First-principles data

BiInSe3, sheet, +3.6% uniaxial strain in its plane, at right angles to a shortest lattice vector, other dimensions held / GGA-PBEsol / electron affinity: 5.0 eV